Calculated properties

a shorted capacitor of tetragonal (P4mm) BaTiO3 (001) between RuO2-ended SrRuO3(001) electrodes, 17 cation planes thick, ending in BaO, cubic perovskite SrRuO3 strained to fit the film, abrupt single-domain model; LDA on r2SCAN+rVV10 geometries (remark: the same calculation in HSE06 missed its lab check; sensitive to spin; a band edge may be pinned at the Fermi level); electron barrier Φe at the interface with negative bound polarization charge: 0.74 eV; electron Schottky barrier height with polarization pointing toward the interface: 0.05 eV; EF − EV at the interface that the polarisation points away from: 1.02 eV; hole Schottky barrier height with polarization pointing toward the interface: 1.70 eV
a shorted capacitor of polar (Pca21) Hf0.5Zr0.5O2 (111) between Ru(0001) electrodes, 6 cation planes thick, ordered alloy, hcp Ru strained to fit the film, abrupt single-domain model, polarization counted from cubic fluorite, with 1/2 O removed for each outermost cation at its top interface, polarized away from the top interface; PBEsol on r2SCAN+rVV10 geometries (remark: the same calculation in HSE06 missed its lab check); electron barrier Φe at the interface with negative bound polarization charge: 1.36 eV; electron Schottky barrier height with polarization pointing toward the interface: 1.72 eV; EF − EV at the interface that the polarisation points away from: 2.65 eV; hole Schottky barrier height with polarization pointing toward the interface: 2.28 eV
shorted metal-ferroelectric-metal structure of Pca2_1 Hf0.5Zr0.5O2(001) with Hf-terminated HfN(111) as top and bottom electrodes, 8 cation planes thick, ordered alloy, rock-salt HfN strained to fit the film, abrupt single-domain model, polarization counted from cubic fluorite; PBEsol on r2SCAN+rVV10 geometries (remark: the same calculation in HSE06 missed its lab check; the electrode is strained by up to 5.3%; the film became distorted at an interface); electron barrier Φe at the interface with negative bound polarization charge: 0.73 eV; electron Schottky barrier height with polarization pointing toward the interface: 0.44 eV; EF − EV at the interface that the polarisation points away from: 3.28 eV; hole Schottky barrier height with polarization pointing toward the interface: 3.57 eV
shorted metal-ferroelectric-metal structure of Pca2_1 Hf0.5Zr0.5O2(001) with Ti-terminated TiN(111) as top and bottom electrodes, 8 cation planes thick, ordered alloy, rock-salt TiN strained to fit the film, abrupt single-domain model, polarization counted from cubic fluorite, with 1 O removed for each outermost cation at its top interface, polarized away from the top interface; TASK on r2SCAN+rVV10 geometries (remark: the same calculation in HSE06 missed its lab check; the film became distorted at an interface); electron barrier Φe at the interface with negative bound polarization charge: 1.34 eV; electron Schottky barrier height with polarization pointing toward the interface: 0.65 eV; EF − EV at the interface that the polarisation points away from: 3.97 eV; hole Schottky barrier height with polarization pointing toward the interface: 4.66 eV
short-circuited capacitor of tetragonal P4mm PbZr0.5Ti0.5O3(001) with O-terminated RuO2(101) electrodes, 11 cation planes thick, ending in PbO, ordered alloy, rutile RuO2 strained to fit the film, single domain; RPBE on r2SCAN+rVV10 geometries (remark: the same calculation in HSE06 missed its lab check; the electrode is strained by up to 5.5%; an interface reacted); electron barrier Φe at the interface with negative bound polarization charge: 1.64 eV; electron Schottky barrier height with polarization pointing toward the interface: 0.87 eV; EF − EV at the interface that the polarisation points away from: 0.86 eV; hole Schottky barrier height with polarization pointing toward the interface: 1.63 eV
polar Pca2_1 Hf0.5Zr0.5O2(001) slab between the (110) faces of two molybdenum electrodes shorted together, 8 cation planes thick, ordered alloy, bcc Mo strained to fit the film, abrupt single-domain model, polarization counted from cubic fluorite, with 1/2 O removed for each outermost cation at its top interface, polarized toward the top interface; LDA on r2SCAN+rVV10 geometries (remark: the same calculation in HSE06 missed its lab check); electron barrier Φe at the interface with negative bound polarization charge: 1.29 eV; electron Schottky barrier height with polarization pointing toward the interface: 0.75 eV; EF − EV at the interface that the polarisation points away from: 2.70 eV; hole Schottky barrier height with polarization pointing toward the interface: 3.24 eV
(001)-oriented SrRuO3/P4mm-PbTiO3/SrRuO3 heterostructure with SrO-terminated electrodes under short-circuit boundary conditions, 21 cation planes thick, ending in TiO2, cubic perovskite SrRuO3 strained to fit the film, abrupt single-domain model; HSE06 band edges on the r2SCAN+rVV10 line-up (remark: this method missed its lab check; sensitive to spin; carriers spilled into the film in r2SCAN+rVV10, so barriers and fields reflect a pinned band edge, not the interface); electron barrier Φe at the interface with negative bound polarization charge: 2.05 eV; electron Schottky barrier height with polarization pointing toward the interface: 0.29 eV; EF − EV at the interface that the polarisation points away from: 0.78 eV; hole Schottky barrier height with polarization pointing toward the interface: 2.55 eV
wurtzite Al0.67Sc0.33N(0001) film sandwiched between C-terminated TiC(111) electrodes under short-circuit conditions, 8 cation planes thick, ordered alloy with zigzag chains of the rarer cation, rock-salt TiC strained to fit the film, single domain; PBEsol with a finer k-mesh on r2SCAN+rVV10 geometries (remark: the same calculation in HSE06 missed its lab check; the electrode is strained by up to 7.1%; an electrode reconstructed; an interface reacted; a band edge is near the Fermi level in r2SCAN+rVV10, so carriers may spill into the film); electron barrier Φe at the interface with negative bound polarization charge: 2.45 eV; electron Schottky barrier height with polarization pointing toward the interface: 1.12 eV; EF − EV at the interface that the polarisation points away from: -0.04 eV; hole Schottky barrier height with polarization pointing toward the interface: 1.28 eV